Simulation summary

At the HSE06 level, the (120) surface of Ag2MgGeS4 [Pmn21] (ending in AgS over Mg, S and S, from the bulk band edges) shows an electron affinity of 3.95 eV. According to HSE06, a (01-120)-oriented surface of Cd4Te5Zn [R3m] (outermost layer Cd4Te5Zn, subsurface Cd4Te5Zn, from the bulk band edges) has an electron affinity of 4.05 eV.